Simulation summary

- Ga3Al2Sb5 (Imm2), (100) surface, 8.7 Å film: PET-OMAD-S (machine-learned potential) γ_surf 0.55 J m-2
- lanthanum copper oxyselenide (P4/nmm), (100) surface, 6.0 Å slab: HSE06 IP 3.88 eV
- lanthanum yttrium oxide (P21/m), (010) surface, 7.5 Å slab: HSE06@PBE CBM depth below vacuum 1.08 eV
- monoclinic AlGaO3: AM05 heat of formation -2.46 eV/atom
- Cs2I6Pd (I4/mmm), (100) surface, 9.2 Å slab: PBEsol calculated minimum direct band gap 0.858 eV
- SnSiO4 (Cmmm), (010) surface, 6.4 Å film: HSE06 calculated minimum direct band gap 3.311 eV
- GeNiSi (F-43m): PET-OMat-S (machine-learned potential) average volume per atom 14.5 Å3/atom
- Au3Pd2 (C2/m), (100) surface, 4.0 Å slab: PBEsol (remark: doubtful) shortest interatomic distance 2.715 Å
- In2GaAsSb2 (Imm2): PBEsol average volume per atom 24.3 Å3/atom
- Rb2Sn2O3 (R-3m), neutral Rb vacancy (site 2 of 2), 28-atom cell, from the pure elements: PBEsol (remark: doubtful: it includes the strain energy of another functional's geometry) ΔEf 2.52 eV
- BiCuOTe (P4/nmm): PBEsol (remark: doubtful) density of electronic states g(E) within roughly 0.2 eV on either side of the Fermi level 0.085 states/eV per atom
- Mo2Nb2W3 (C2/m), (100) surface, 9.9 Å slab: r2SCAN (remark: doubtful: it includes the strain energy of another functional's geometry) γ_surf 3.27 J m-2
- strontium zinc oxide (Pnma), (001) surface, 16.9 Å slab: PBEsol IP 5.34 eV
- Pb3SSeTe (P3m1), (11-20) surface, 8.9 Å film: HSE06 calculated band gap 1.75 eV
- CeO2S2Zr (R3m): SevenNet-l3i5+D3(BJ) (machine-learned potential) average volume per atom 19.2 Å3/atom
- Ge7Si (Pmn21), neutral Ge vacancy (site 6 of 7), 32-atom cell, Ge-rich: PBEsol (remark: doubtful) ΔEf 2.11 eV
- AsGa2P, (100)-oriented film, thickness ≈ 8 Å, indexed as {11-20} in the underlying hexagonal cell, N substituted for the outermost As: HSE06@PBE calculated band gap 2.07 eV
- As2LaRu2 (I4/mmm), neutral Ru_i, 25-atom supercell: PBE density of electronic states g(E) within roughly 0.4 eV on either side of the Fermi level 0.486 states/eV per atom
- hcp nickel (P63/mmc), (10-10) surface, 8.5 Å slab: MEAM (force field) γ_surf 1.67 J m-2; vs expt.: Ni (Fm-3m): mean surface energy = 1.94 J/m² (at melting point, in vacuum, zero creep)
- Mo3ReS8 (Imm2), Sb substituting for S (site 2 of 4), 6.25% Sb: r2SCAN+rVV10 (remark: doubtful) density of electronic states g(E) within roughly 0.4 eV on either side of the Fermi level 0.142 states/eV per atom
- Ge4S3Se, isolated sheet: PBE (remark: doubtful: it includes the strain energy of another functional's geometry) E_mix (reference: GeSe and GeS sheets of the same type) 3.528 meV per atom
- In2N5Sc2Y (Immm), (010) surface, 4.7 Å slab: PBEsol γ_surf 0.97 J m-2
- indium monotelluride (R3m), (0001) biaxial strain, ε∥ = +1.2%: PBE+D3(BJ) unit-cell edge length a 4.360 Å, length of lattice vector c 25.70 Å
- As3Ga2In (Cmc21), (010) surface, 3.5 Å slab: r2SCAN IP 5.43 eV
- AlCdInO4 (R3m), (11-20) surface, 8.3 Å slab: PBEsol nearest-neighbor distance averaged over all atoms 1.967 Å, distance between the top and bottom atomic planes of the slab 7.288 Å, shortest interatomic distance 1.780 Å
- HgS2Zn (P3m1), (11-20) surface, 3.9 Å slab: HSE06@PBE IP 6.80 eV
- As3GaIn2 (Cm): PBEsol average volume per atom 26.3 Å3/atom
- alpha-bismuth selenide, isolated sheet, layer count 1: PBE+D3(BJ) IP 5.94 eV
- Sn2S3Te (P3m1): PBE+D3(BJ) unit-cell edge length a 3.742 Å, length of lattice vector c 12.14 Å
- gold(III) oxide (Fdd2), (010) surface, 9.6 Å slab: SevenNet-0 (machine-learned potential) γ_surf 0.69 J m-2
- CdTe2Zn (R3m), (11-20) surface, 9.0 Å slab: PBE nearest-neighbor distance averaged over all atoms 2.681 Å, distance between the top and bottom atomic planes of the slab 7.519 Å, shortest interatomic distance 2.618 Å
- HfNiGeSi (P21/m): PET-OMat-S (machine-learned potential) polycrystalline shear modulus in the Voigt-Reuss-Hill approximation 34.46 GPa, Young's modulus (Voigt–Reuss–Hill average) 94.85 GPa, ν_VRH 0.376, isotropic aggregate VP 4.532 km/s, speed of sound (shear waves, polycrystal) 2.018 km/s, Debye temperature (elastic) 265.9 K